crystal  case  theory  remark  Fermi energy relative to the Ge VBM at which charge states -1 and -2 are equally stable [eV]
P on Ge's site with added H near the interface of GeO2 on Ge(001)  3.6 Å into the Ge from interface 1  TASK  one site in one model; a metastable level in HSE06; the passivant doesn't stay bonded at the defect; the same calculation in HSE06 missed its lab check  0.61